Computed values

Q: What does r²SCAN give for Ca2FeRhSn4 in Amm2?
A: The volume per atom is 22 Å3/atom.

Task: estimate the r²SCAN result for ScVRu2 in No. 123.
Answer: volume per atom 15 Å3/atom